Crystal; Space group; Functional; Result
Fr2NaLuI6; Fm-3m; r2SCAN+rVV10 shifted to the HSE06 gap; "onset of direct absorption at 10 per μm 4.79 eV; direct absorption at 589 nm 0.00 per μm; efficiency of an ideal solar cell 0.5 μm thick by direct absorption 0.0 %"
AgAu2Zn5; I4/mmm; DFT (r2SCAN); "states at the Fermi level per eV per atom of its element (Ag 4d) 0.040; states at the Fermi level per eV per atom of its element (Au 5d) 0.046; states at the Fermi level per eV per atom of its element (Zn 3d) 0.005"